Computed values

HSE06 hybrid DFT gives N at the O position next to Ga at the Zr position (NO–GaZr) in monoclinic ZrO2 (#14) (charge +3, spin 1/2, on the O site with 3 Zr at a mean 2.09 Å, about C1 symmetry, nucleus: Zr with 6 O at 2.00 to 2.29 Å and 1 N at 2.79 Å, 2.79 Å from the atom with the most spin) a quadrupolar coupling constant of ⁹¹Zr of 57.7 MHz, an asymmetry of the EFG tensor of 0.32, a net unpaired spin inside the atomic Voronoi polyhedron of 0.015 electrons and an atomic d spin population ρd (PAW sphere) of 0.009 electrons.

PBEsol on HSE06 geometries gives Mg on Hf's site next to a vacancy of O in HfZrO4 (Pc) (polar orthorhombic phase, Hf and Zr in alternate (001) planes, charge -1, spin 1/2, on the O site with 2 Hf and 1 Zr at a mean 2.11 Å, about C1 symmetry, nucleus: Zr with 7 O at 2.04 to 2.28 Å, 3.54 Å from the atom with the most spin) a quadrupolar coupling constant of ⁹¹Zr of 22.6 MHz and a net unpaired spin inside the atomic Voronoi polyhedron of 0.011 electrons.